crystal, case, functional, remark, log10 of the rate constant of the reaction from the adsorbed state in s⁻¹ (250 °C)
amorphous Si3N4 with 4.3 NH2 and 4.3 NH per nm², "reaction Mo(cht)(CO)3 → Mo(cht)(CO)2* + CO (Mo(cht)(CO)3 = tricarbonyl(cycloheptatriene)molybdenum) at a full inhibitor layer of acetic acid (bound by AcOH + NH2* → C2H3O2* + NH3; 4.3 per nm²), less one molecule per cell,, 1.16 nm² cell, gas at 10 Pa", transition-state theory on ωB97M-V//r2SCAN+rVV10, not checked against measurements; its edge-sharing tetrahedra may be unusually reactive; one patch of a glass that a learned potential made; the slab has a lower form; with estimated vibrations, -0.9
bare W(110), "reaction Mo(NtBu)2(NMe2)2 → Mo(NtBu)2(NMe2)* + NMe2* (Mo(NtBu)2(NMe2)2 = bis(tert-butylimido)bis(dimethylamido)molybdenum) at a full inhibitor layer of pyridine (bound by pyridine → C5H4N* + ½ H2; 4.7 per nm²), 1.48 nm² cell, gas at 10 Pa", transition-state theory on rev-vdW-DF2//r2SCAN+rVV10, "not checked against measurements; a structure isn't fully relaxed; from a constrained structure, not a true saddle; with estimated vibrations", -60.5
amorphous SiO2 with 4.1 OH per nm², "reaction HCOOH → O2CH* + H* (by O-H scission, opening one of the surface's Si-O bonds), 1.45 nm² cell, gas at 10 Pa", transition-state theory on ωB97M-V//r2SCAN+rVV10, r2SCAN+rVV10 missed its lab check on sticking probabilities; a lower path may exist; one patch of a glass that a learned potential made; the slab has a lower form; with estimated vibrations, 0.3
bare Cu(111), "reaction Ru(dmbd)(CO)3 → Ru(CO)3* + dmbd* (Ru(dmbd)(CO)3 = tricarbonyl(2,3-dimethylbutadiene)ruthenium) at a full inhibitor layer of butylphosphonic acid (bound by BuPO3H2 → PC4H10O3* + ½ H2; 5.4 per nm²), less one molecule per cell,, 1.48 nm² cell, gas at 10 Pa", transition-state theory on rev-vdW-DF2//r2SCAN+rVV10, "not checked against measurements; a surface atom is drawn up, over an unknown barrier; from a constrained structure, not a true saddle; the inhibitors move aside, over an unknown barrier; the reference layer relaxed to a lower form; with estimated vibrations", -24.4